Calculated properties

formula  space group  method  V/N [Å3/atom]
trigonal SnSi7 (tin silicide)  No. 156  r²SCAN+rVV10  21.6